Crystal, Symmetry, Case, Functional, Remark, Result
reaction AlI3* → AlI2* + I* on Al-terminated θ-CuAl2(001) precovered with 15.7 Al per nm², -, in-plane cell area 1.46 nm², harmonic transition-state theory on optB88-vdW//rev-vdW-DF2, "the same calculation in rev-vdW-DF2 missed its lab check on clean surfaces' barriers; may be too fast, as any rise to the separated fragments isn't counted", "log10 γ at 300 °C, γ = reaction probability per gas-surface collision 0.0"
gaseous SiF3(NCO), -, name: trifluoro(isocyanato)silane, binary-encounter-Bethe (BEB) theory on G0W0 levels//ωB97X-D3(BJ), not checked against measurements, total electron-impact ionization cross section at 15 eV 0.249 Å²; total electron-impact ionization cross section at 20 eV 1.38 Å²; total electron-impact ionization cross section at 30 eV 4.43 Å²; total electron-impact ionization cross section at 50 eV 7.76 Å²; total electron-impact ionization cross section at 70 eV 9.12 Å²; total electron-impact ionization cross section at 100 eV 9.67 Å²
substitutional Ag on the Pd site in amorphous Pd80Si20, -, "sample mean, one value per site", PBEsol on r²SCAN geometries, not checked against measurements; a learned potential made the glass; some hops differ from the host atom's; only 2 sites gave a value; sites were chosen for an easy hop of the host's atom, "binding energy with an adjacent palladium vacancy, positive when binding is favorable 0.11 eV"
rhombohedral Bi2Te3, "R-3m, #166", interstitial Ta (Ta_i), r²SCAN+rVV10 with HSE06 band edges, a lower state may be missing; a charge may not be stable; this method missed its lab check on levels, "zero-phonon line (ZPL) for electron capture at q = +4 0.56 eV; relaxation energy E_rel (electron capture, initial charge +4) 0.07 eV; free-to-bound emission linewidth at 300 K (electron capture in charge state +4) 0.14 eV"
reaction Ir(CH2CHCHCH2)(Cp)* → Ir(CH2CHCCH2)(Cp)* + H* on Ir(211), -, -, harmonic transition-state theory on optB88-vdW//rev-vdW-DF2, "the same calculation in rev-vdW-DF2 missed its lab check on barriers; the barrier may be too low, as DFT didn't follow the whole path; DFT didn't follow the whole path", "log10 of the forward rate constant in s⁻¹ at 200 °C 12.1; log10 of the forward rate constant in s⁻¹ at 300 °C 12.4; log10 of the forward rate constant in s⁻¹ at 400 °C 12.6; 300 °C reverse rate constant per site at unit coverages, log10(k/s⁻¹) 1.0"
alpha-Al2O3, -, "S dopant on an O site (SO), each chemical potential set to the energy per atom of the pure element", DFT-HSE06, an unsure finite-size correction; not checked against measurements, formation energy at the VBM for charge state +5 -2.55 eV
GaAs (gallium arsenide), "F-43m, #216", "O_i at the Ga core of the Lomer edge dislocation, Burgers vector 1/2⟨110⟩, line along ⟨110⟩, glide plane (001), core structure: 5/7 ring, one defect per 16.0 Å of line", DFT-r2SCAN, the crystal between the cell's cores is strongly sheared, "nearest-neighbor distance of O at the dislocation core, charge state 0 1.80 angstrom; Loewdin partial charge of the oxygen atom at the dislocation core, for overall defect charge 0 -0.74 e; separation between the most favourable binding site and the centre of the dislocation core in charge state 0 0.7 angstrom; excess Voronoi volume, in the undecorated dislocation core, of the lowest-energy site for defect charge 0 -0.5 %"
amorphous In-Ga oxide (In:Ga = 1:2), -, "O atom (neighbours Ga at 1.84 Å (which has 4 O), Ga at 1.89 Å (4 O), In at 2.35 Å (6 O), In at 2.54 Å (3 O); 3.66 Å from the defect) at an O vacancy holding one H (charge -1; as H on metal; the missing O was bonded to 1 In and 3 Ga; nearest metals Ga at 1.7 Å, Ga at 1.9 Å, Ga at 2.2 Å, In at 2.5 Å and Ga at 3.4 Å)", HSE06 on r²SCAN geometries, "such values missed their lab check; a learned potential made the glass; it may ionize in a larger cell; metals trap two of the electrons, and in HSE06 such forms are almost never as stable as charge +1", ¹⁷O QCC (C_Q) -4.88 MHz; quadrupole asymmetry parameter η 0.53
near-interface V_O–N defect in the m-HfO2(001)/a-SiO2 stack, -, "located in the monoclinic-phase HfO2, 5.9 Å off interface #1", DFT-HSE06, one site in one model, "net spin moment, q = 0 1 Bohr magnetons; shortest bond length of the N atom, to Hf, charge state 0 2.105 angstrom; partial charge of the nitrogen atom from intrinsic atomic orbitals, charge state 0 -0.65 e; largest Hirshfeld-projected spin on any one atom, an N atom, charge state 0 0.72 Bohr magnetons"
uncovered (111) face of gold, -, "band of the symmetric C-H stretch of CH3 bonded to N (2 modes per cell) at the reacting site after the step SiMe3(NMe2) → SiMe3* + NMe2*, in-plane cell area of 1.2 nm²", r²SCAN+rVV10, such values missed their lab check in r2SCAN+rVV10; the real surface's full reconstruction is left out; the product may have lower forms, intensity-weighted mean harmonic frequency 2929 1/cm; Morse estimate of the anharmonic vibrational wave number 2782 1/cm; harmonic wavenumber after deuteration (H → D) 2100 1/cm
initial complex formed between W(NH2)Cl5 and NH3 in the gas phase before protolytic cleavage to W(NH2)2Cl4 and HCl, -, S = 0, PW6B95-D3(BJ)//ωB97X-D3(BJ), not checked against measurements, enthalpy change from the free reactants at 298 K -52.3 kJ/mol
fcc Cu Σ3(112)[1-10] symmetrical tilt grain boundary with Ge solute, -, 1 solute atom per 0.63 nm², RPBE, only its sign in r2SCAN was checked against measurements, "Rice-Wang ΔW_sep per solute, most favorable free-surface site on either side of the fracture (< 0 embrittling) -0.60 eV"
the aqueous cleavage of the Si-C bond of Si(OSiH3)2(OH)-CH3 (a cluster model of a low-k organosilicate) by H3PO4, -, "3 further explicit waters, etchant at 1 mol/L, direct path with no adduct", r²SCAN-D4/SMD//B3LYP-D4, this method missed its lab check, Gibbs free energy of activation ΔG‡ at 25 °C for the greatest climb from the reactants or any previously reached minimum 172.9 kJ/mol; common logarithm of the transition-state theory (TST) rate per bond per second in 1 molar etchant at 25 °C -17.5
ordered In0.25Al0.75P, "P-43m, #215", "Ge dopant on an Al site (GeAl), alloy with ordered site occupancies", DFT-HSE06, a further charge may be stable; this method missed its lab check, highest stable charge state 1 e; lowest charge state that is stable 0.00 e
freestanding rutile-type GeO2 (P42/mnm) nanosheet with (101) faces and a thickness of 6 cation layers, -, "2×1 surface unit cell, area 46 Å², HF adsorbed on both sides, 5 on each", r²SCAN+rVV10, not checked against measurements; some molecules are loosely bound and turn easily; sensitive to the arrangement of H, "absolute electrostatic potential energy difference between the vacuum regions on either side of the slab 0.52 eV; ΔIP vs. bare film (bulk VBM reference, mean of both surfaces) 0.12 eV"
"the aqueous conversion of [GaI2(H2O)4]⁺ (octahedral, singlet) to [GaI2(H2O)3]⁺ (trigonal bipyramidal, singlet)", -, balanced by liquid water, LC-ωPBE-D3(BJ)/SMD//B3LYP-D4 with no outer waters, not checked against measurements, change in standard Gibbs free energy at 25 °C -5.5 kJ/mol
ZrSiO4, "I4_1/amd, #141", "O monovacancy (VO), net spin moment: 1 μB for charge +1, 0 μB for charge 0", DFT-r2SCAN, one charge is never the lowest (negative U); such values missed their lab check, free-to-bound emission linewidth at 0 K (electron capture in charge state +1) 0.58 eV; free-to-bound emission linewidth at 0 K (hole capture in charge state 0) 0.60 eV
amorphous Nb2O5 network, -, "reaction Nb-O + CH3OH → Nb-OCH3 + H-O of one molecule with one Nb-O bond, for one representative 2.05 Å Nb–O bond, attacked Nb coordinated by 7 O, leaving O by 2 Nb, Nb–O–Nb angle 110°", r²SCAN+rVV10, not checked against measurements; a learned potential made the glass; other bonds change too; the search is unsure in glasses with a metal, energy of the pre-reaction complex relative to the gas-phase molecule and the bare glass -0.62 eV
BN, "F-43m, #216", "Si-vacancy pair (SiB–VN), charge 0, spin 1, about C3v symmetry, nucleus: B with 4 N at 1.56 to 1.58 Å, 4.66 Å from the atom with the most spin, mean of 3 alike", PBEsol on HSE06 geometries, -, ¹¹B isotropic HFCC 3.00 MHz; A_dip(¹¹B) (A∥ = A_iso + 2A_dip) 0.54 MHz; ¹¹B quadrupolar coupling constant C_Q 0.14 MHz; N↑ − N↓ in the atom's Voronoi cell 0.006 electrons
4H-SiC, P63mc, "Sc on Si's site next to interstitial C, 4H polytype, charge 0, spin 1/2, on the quasi-cubic site of Si, about Cs symmetry, nucleus: C with 4 Si at 1.86 to 1.91 Å, 3.49 Å from the atom with the most spin", DFT-HSE06, -, smallest-magnitude principal component of the carbon-13 HFC tensor 5.41 MHz; middle principal component of the carbon-13 HFC tensor (ordered by magnitude) 5.63 MHz; ¹³C hyperfine tensor eigenvalue with the largest absolute value 10.9 MHz; core-polarization contribution to the ¹³C isotropic hyperfine coupling constant -1.49 MHz
C, Fd-3m, "Mg on C's site next to O on C's site, charge -1, spin 1/2, about Cs symmetry, nucleus: O with 2 C at 1.42 Å and 1 Mg at 1.75 Å, part of the defect, 2.06 Å from the atom with the most spin", PBEsol on HSE06 geometries, -, isotropic hyperfine interaction with the oxygen-17 nucleus -197 MHz; A_dip(¹⁷O) (A∥ = A_iso + 2A_dip) -11.5 MHz; electric quadrupole interaction constant eQV_zz/h of O-17 -11.9 MHz; N↑ − N↓ in the atom's Voronoi cell 0.088 electrons
"single Sr atom on S-deficient freestanding monolayer 1T-PtS2, one S atom removed from the top surface", -, -, RPBE on r²SCAN+rVV10 geometries, not checked against measurements; assumes that the spin changes freely, "through-sheet diffusion barrier from above, starting at the landing site 2.94 eV; energy barrier for penetration through the sheet from below, measured from the landing site 2.92 eV"
amorphous Ga-Zn oxide (Ga:Zn = 1:2), -, "Zn atom (bonded to 3 O and 1 H; to 4 O without the defect; 1.75 Å from the defect) at interstitial H (charge -1; as H on metal; nearest metals Zn at 1.6 Å, Zn at 1.8 Å, Ga at 3.2 Å, Ga at 3.4 Å and Zn at 3.5 Å)", HSE06 on r²SCAN geometries, such values missed their lab check; a learned potential made the glass; usually not the lowest form at this charge; includes a lasting rearrangement of the glass, ⁶⁷Zn quadrupolar coupling constant C_Q 45.0 MHz
gaseous Hf(NMe2)2, -, name: bis(dimethylamido)hafnium, binary-encounter-Bethe (BEB) theory on G0W0 levels//ωB97X-D3(BJ), not checked against measurements, maximum total electron ionization cross section σ_max 24.0 Å²; electron energy at the peak of the ionisation cross section 66 eV